First-principles data

Bi2La4O9 in No. 1, element: Bi by r²SCAN → average Bi 4f7/2 screening shift 1.39 eV